Computed values

1. Ge, gallium substitutional adjacent to interstitial fluorine (Ga(Ge)–F(i)), at the measured lattice, charge 0: r2SCAN meta-GGA mean Bader charge on 2 Ge atoms at 4.4 Å from the defect centre -0.01 e
2. TaN (space group P-6m2, no. 187), germanium diffusing interstitially: r2SCAN meta-GGA Bader atomic charge of germanium in the transition-state configuration -0.13 e, m_Ge at the TS 0 Bohr magnetons, relaxation volume at the saddle point 21.1 Å^3, shortest Ge-N interatomic distance at the saddle point 1.73 angstrom, shortest Ge-Ta interatomic distance at the saddle point 2.22 angstrom
3. NbN (space group P-6m2), Ge migration by the vacancy mechanism, on N's site, paired with a vacancy of N: r2SCAN meta-GGA (remark: a structure wasn't relaxed in its final electronic state) germanium Bader net charge in the minimum-energy state -0.93 e, Ge magnetic moment in the lowest-energy configuration 0 Bohr magnetons, relaxation volume Ω_rel of the lowest-energy state 13.5 Å^3, nearest germanium-niobium separation in the lowest-energy state 2.36 angstrom, nearest germanium-nitrogen separation in the lowest-energy state 2.93 angstrom
4. TiC (space group Fm-3m, no. 225), added Ge atom, having taken the site of one C, which it pushed off: r2SCAN meta-GGA q_Bader(Ge) -0.51 e, local magnetic moment on Ge 0 Bohr magnetons, relaxation volume 19.6 Å^3, minimum Ge-C distance 1.99 angstrom, minimum Ge-Ti distance 2.35 angstrom
5. uncovered (100) face of Si0.5Ge0.5, reconstructed into asymmetric dimers with primitive (2×2) periodicity, surface Ge atom (bonded to Si and 2 Ge, and to Mo of the adsorbate; 0.5 Å below the adsorbate-free surface's top heavy atom) beside intact adsorbed MoO2Cl2, coverage 0.82 per nm²: r2SCAN on r2SCAN+rVV10 geometries (remark: one random arrangement of the alloy; at best metastable, as a reacted form is lower) ground-state Bader charge of Ge -0.12 e, QTAIM charge of Ge in the presence of the core hole, including the hole's charge -0.56 e
6. monoclinic ZrO2, substitutional germanium on the zirconium site adjacent to substitutional tantalum on the zirconium site (Ge(Zr)–Ta(Zr)), charge -1, atom: Ge with 3 O at 1.93 to 2.03 Å, part of the defect: r2SCAN meta-GGA ground-state Bader charge of Ge 1.43 e
7. non-crystalline SiO2 carrying 4.1 OH per nm² of surface, Ge atom (in GeI2; bonded to 2 I, and to 2 O of the surface) of the adsorbed product of the step O-H* + O-GeI3* → (O)2GeI2* + HI (earlier: GeI4 binds at O-H and loses I as HI), coverage 0.69 per nm²: r2SCAN on r2SCAN+rVV10 geometries (remark: one small patch, and a learned potential made the glass; the surface is metastable, as it has a lower form; the product may have lower forms) ground-state Bader charge of Ge 1.70 e, QTAIM charge of Ge in the presence of the core hole, including the hole's charge 1.63 e, Bader electron gain ΔN of the adsorbate in response to core ionization (overestimates the transferred charge) 0.31
8. wurtzite GaN (space group P63mc), As on N's site next to Ge on Ga's site, charge +1, atom: Ge with 3 N at 1.88 Å and 1 As at 2.24 Å, part of the defect: r2SCAN meta-GGA ground-state Bader charge of Ge 1.67 e